Computed values

HSE06@PBE run on InAlO3 (space group R3c) finished: theoretical energy gap = 4.04 eV
GGA-PBEsol run on CuPt-ordered InGaSb2, (11-20) surface plane, 4.5 Å thick film finished: ionization potential = 4.84 eV